Simulation summary

Compound & System & Method & Remark & Result \\
\hline
gallium zinc oxide (amorphous, 1 Ga per 5 Zn) & O atom (bonded to 1 Ga and 3 Zn at 1.77 to 2.33 Å), defect-free, melt-quenched sample 2 & r2SCAN & such values missed their lab check; a learned potential made the glass & ¹⁷O quadrupole coupling constant (C_Q) -3.45 MHz; quadrupolar asymmetry parameter η$_Q$ 0.71 \\
aqueous cleavage of the Ti-N bond of Ti(OH)3-NHTi(OH)3 (a cluster model of the oxidised surface of a nitride of Ti) by HF2⁻ with NH4⁺ & 1 M pre-complexed etchant, +3 explicit H2O, new metal-ligand bond forms first & ωB97M-V/SMD//B3LYP-D4 & this method missed its lab check; includes the metal's uptake of water; the metal may hold too few waters; forms with a further bridge, which can be much lower, were left out & ΔG$_{PC}$ relative to isolated reactants (T = 25 °C) -108.5 kJ mol⁻¹ \\
(001) face of silicon (2×1 structure, rest of the surface covered with H) & band of the antisymmetric Si-H stretch of SiH2 bonded to Ge and Si (one mode per cell) at the reacting site after the step Si2H6(g) → Si2H5* + H* (at the two atoms of one dimer (bare Si and bare Ge)), A$_{cell}$ = 2.4 nm² & PBEsol & the product may have lower forms & harmonic frequency 2132 1/cm \\
Pd3Si-terminated Fe2P-type Pd2Si(0001) / 7.4 Cl atoms per nm² / Pd3Si2-terminated Fe2P-type Pd2Si(0001) junction & lower layer first, close-packed directions parallel, aligned electrodes & r2SCAN & this method missed its lab check; an idealized interface; the parted faces rebuild & minimum work of separation 0.57 J m⁻² \\
CoCp(CO)2 adsorbed on bare NiAl(110) & molecularly adsorbed at 1.08 per nm² & r2SCAN+rVV10 & - & energy cost of deforming the surface to its adsorbed geometry 0.53 eV; deformation energy of the adsorbate 2.32 eV; interaction energy between the distorted adsorbate and distorted surface -4.66 eV; nonlocal dispersion contribution to the adsorption energy -0.66 eV \\
amorphous InGaZnO4 of low density (5.53 g/cm³) & In atom (bonded to 5 O and 1 H; to 5 O without the defect; 2.34 Å from the defect) at interstitial H (charge -1; as H on metal; nearest metals In at 1.9 Å, In at 2.3 Å, Ga at 3.2 Å, In at 3.2 Å and In at 3.3 Å) & r2SCAN & not checked against measurements; a learned potential made the glass; usually not the lowest form at this charge; without the cell's charged background, about 0.2 eV higher per unit of positive charge; with the core hole its sign may differ & initial-state ΔBE(In 1s) vs. the In mean in the defect-free film -0.08 eV; In 1s BE shift (initial state only, same atom, defective minus pristine) -0.20 eV \\
gaseous ZrCl4(SMe2) & name: tetrachloro(dimethyl sulfide)zirconium & ωB97M-V//ωB97X-D3(BJ) & - & S 3p weight in the hole orbital created by vertical ionization 69 %; Cl 3p weight in the hole orbital created by vertical ionization 16 %; H 1s weight in the hole orbital created by vertical ionization 9 %; root-mean-square radius of the orbital emptied on vertical ionisation 2.1 Å \\
cubic BAs & B monovacancy, total magnetization (μB): 1 for q = -2, 0 for q = -3 & r2SCAN & such values missed their lab check & relaxation energy in charge state -2, from the equilibrium geometry of charge state -3 0.09 eV; Huang–Rhys factor in charge state -2, starting from the geometry of charge state -3 3.7; effective vibrational quantum ħΩ at charge -2 along the generalized coordinate Q between charge states -2 and -3 23 meV; relaxation energy in charge state -3, from the equilibrium geometry of charge state -2 0.09 eV; Huang–Rhys factor in charge state -3, starting from the geometry of charge state -2 3.9; effective vibrational quantum ħΩ at charge -3 along the generalized coordinate Q between charge states -2 and -3 23 meV \\
regular Si-Si bond with added H near the interface of nitrided SiO2 on Si(001) & located in Si, interface 1 at a distance of 1.2 Å & r2SCAN & one site in one model; not checked against measurements & BE relative to gas-phase atomic H (E$_F$ − E$_V$ = 0 in Si, positive = favorable binding) 2.18 eV; dissociation energy to release a free H atom with the Fermi level at midgap of Si (positive if bound) 1.80 eV; E$_{bind}$ (isolated H atom reference, E$_F$ = E$_{CBM}$(Si), > 0 if bound) 1.78 eV \\
first transition state in the aqueous cleavage of the Si-B bond of SiH2(OH)-BH3⁻ (a cluster model of boron-doped silicon) by F⁻ & 3 further explicit waters, etchant at 1 mol/L, direct path with no adduct; at this point: H transfer & B3LYP-D4/C-PCM & continuum solvation is poor at so high a charge & Si–B(leaving group) distance 2.021 Å; imaginary-mode frequency ν$_i$ (magnitude) 575 1/cm \\
CH$_3$CH(CH$_3$)NH$_2$ on the Ni/Si-terminated (111) surface of NiSi & - & r2SCAN+rVV10//rev-vdW-DF2 & the same calculation in rev-vdW-DF2 missed its lab check on binding energies & Gibbs free energy change on adsorption (harmonic) at 200 °C and 10 Pa -0.48 eV; Gibbs free energy change on adsorption (harmonic) at 300 °C and 10 Pa -0.22 eV; Gibbs free energy change on adsorption (harmonic) at 400 °C and 10 Pa 0.03 eV \\
w-AlN:Y with Y at 8.33% of cation sites & zero pressure, one Al$_{44}$Y$_4$N$_{48}$ SQS, single-domain state & r2SCAN & the same calculation in r2SCAN+rVV10 missed its lab check & d$_{33}$ 7.1 pm/V; d$_{31}$ -2.9 pm/V; d$_{15}$ -3.0 pm/V; piezoelectric strain coefficient d33,f of a laterally clamped film, along c 5.05 pm/V \\